At the DFT-r2SCAN level, Sn₇Ti₆O₂₆ [P2₁/c, monoclinic] shows a formation energy per atom of -2.53 eV atom⁻¹.

At the DFT-r2SCAN level, W₃Zr₃Y₆N₁₆ [Pm, monoclinic] shows a theoretical density of 6.23 g/cm^3 and an E_coh of 6.62 eV atom⁻¹.

According to r²SCAN+U+rVV10, PtNi₆O₈ [Fm3̄m, cubic] has a theoretical density of 7.60 g/cm^3 and an E_compound − E_competing phases of 21 meV atom⁻¹.

According to r²SCAN+rVV10, from the Fermi surface, Ge₄S₅ [P3̄m1, trigonal] has an average unscreened plasma frequency of 2.74 eV.

At the r²SCANh level, TiGeWO₆ [Cc, monoclinic] shows a formation energy per atom of -2.35 eV atom⁻¹.

At the DFT-r2SCAN level, AgMg₂B₂ [R3̄m, rhombohedral] (spin-orbit: if heavy) shows an ω_log (r2SCAN, with any SOC correction) of 36.8 meV, a r2SCAN London penetration depth λL in the clean limit, including any SOC correction of 36 nm, a r2SCAN superconducting coherence length in the clean limit, including any spin-orbit correction of 437 nm, a r2SCAN Fermi-surface spread of the superconducting gap Δk, including any spin-orbit correction of 433 % and a product λ⟨ω²⟩ of EPC constant and mean square phonon frequency in r2SCAN, with any SOC correction of 1664 meV².

At the Meep, on r²SCAN with the gap of HSE06 level, SrCa6Pd3O12 [P1] shows an ER of the wire-grid polarizer (WGP) at 193 nm of 44.6 dB and a wire-grid polarizer transmittance at 193 nm of 27 %.

At the HSE06+D3 level, RnF₂ [P6₃/mmc, hexagonal] shows a computed minimum direct energy gap of 4.30 eV, a theoretical density of 5.49 g/cm^3 and an E_compound − E_competing phases of 29 meV atom⁻¹.

According to DFT-r2SCAN, ZnLu₂S₄ [R3̄m, rhombohedral] has a bulk elastic modulus of 75 GPa.

At the DFT-r2SCAN level, CrGeO₄ [Cmmm, orthorhombic] shows a mean atomic volume of 9.4 Å^3/atom.

At the DFT-r2SCAN level, ScSbTe [P4/nmm, tetragonal] shows a modulus of elasticity in shear of 32 GPa and a tensile modulus of 84 GPa.

At the DFT-r2SCAN level, MgHf2N3 [Pnma] shows an optical transmission window width above the lowest-energy plasmon of 1.02 eV, a hyperbolic bandwidth of 0.00 eV, a C* of 47, a L* value of 61, an a* (CIE 1976 L*a*b*) of 21 and a b* of 41.